formula  symmetry  case  method  nearest-neighbour distance of O in the bulk, charge state -1 [Å]  q_Löwdin(O), bulk, defect charge -1 [e]
AlSb  F-43m  O on Sb's site at the Sb core of the 90° Shockley partial, Burgers vector 1/6⟨112⟩, line along ⟨110⟩, glide plane (111), core structure: glide set, with the double-period reconstruction, one defect per 17.5 Å of line  DFT (r2SCAN)  1.87  -0.82